Calculated properties

BaZnBi2 (I4/mmm), (118) slab
functional: PBEsol
surface energy σ: 0.5 J m⁻²

Ca8Al8O19 (Cm), (001) surface
functional: r2SCAN
remark: may be polar
surface energy σ: 1.7 J m⁻²

Hg3In2Se3S3 (R3), (10-10) slab
functional: r2SCAN+rVV10
surface energy σ: 0.4 J m⁻²

wurtzite MgTe, (11-20) slab
functional: r2SCAN
surface energy σ: 0.3 J m⁻²